First-principles data

hexagonal GdNiAl (P6̄2m, No. 189), (101̄0) surface plane, d_slab = 11.8 Å by HSE06 hybrid DFT -> electron work function 2.95 eV
tetragonal PdAuSn (I4mm, No. 107), (110) surface plane, d_slab = 15.0 Å by DFT-LDA -> electron work function 4.98 eV
FePt₂, thin film exposing the (101̄0) face, with a thickness of about 15 Å by r2SCAN meta-GGA -> electron work function 4.52 eV
tetragonal Ta₃Ag₂ (I4/mmm, No. 139), (110) surface plane, d_slab = 4.7 Å by HSE06 hybrid DFT -> electron work function 4.33 eV
Pt5Cu4 (I4/mmm), (100) surface, 8.1 Å film by DFT-LDA -> electron work function 5.21 eV
MgCu₂In, thin film exposing the (110) face, thickness ~11 Å, Au replacing the outermost Cu atoms by r2SCAN meta-GGA -> electron work function 4.18 eV
tetragonal BaPt₄In₆ (I4̄2m, No. 121), (001) surface plane, d_slab = 14.9 Å by HSE12 -> electron work function 3.94 eV
monoclinic Hf₂VS₄Se₂ (C2/m, No. 12), freestanding sheet, 2 ML by rVV10 -> electron work function 5.92 eV
hexagonal Ta₄C₂SbAs (P6̄m2, No. 187), (112̄0) surface plane, d_slab = 8.3 Å by DFT (PBEsol) -> electron work function 4.32 eV
orthorhombic CoPd₂Ni₅ (Immm, No. 71), (001) surface plane, d_slab = 7.5 Å by BEEF-vdW -> electron work function 4.86 eV
tetragonal Nb₈Co (I4/mmm, No. 139), (100) surface plane, d_slab = 9.6 Å by r2SCAN meta-GGA (remark: doubtful) -> electron work function 3.73 eV
triclinic TaMo₄Se₁₀ (P1, No. 1), freestanding sheet, 1 monolayer by r2SCAN meta-GGA -> electron work function 5.60 eV
monoclinic TiSTe (P2/m, No. 10), freestanding sheet, 1 monolayer by DFT-LDA -> electron work function 5.20 eV
ZrAuGa, thin film exposing the (112̄0) face, thickness ~9 Å, Zn replacing the outermost Au atoms by SOGGA -> electron work function 4.51 eV
Ta₃WSe₈, Vac_Se (q = 0) (site 3 of 4) in a sheet, cell size N_atoms = 36 by HSE06 hybrid DFT (remark: doubtful: a label or description may not fit the structure that was computed) -> electron work function 5.59 eV
orthorhombic Ce₂Si₇ (Cmmm, No. 65), (110) surface plane, d_slab = 11.4 Å by r2SCAN meta-GGA -> electron work function 4.33 eV